DFT results

- a-Al₂O₃ functionalized with OH at 7.2 groups/nm², surface Al atom (bonded to 4 O, and to O of the adsorbate; 1.8 Å below the adsorbate-free surface's top heavy atom) beside reacted MeSO3H (split into CH3O3S (on Al) and H (on O)), surface concentration Γ = 0.90 nm⁻²: PBEsol ΔSCF on r2SCAN+rVV10 geometries (remark: its lab check passed, but had no case like this; one small patch, and a learned potential made the glass; the surface is metastable, as it has a lower form; other products may be lower) Al 2p3/2 core-level shift with respect to the substrate line 0.53 eV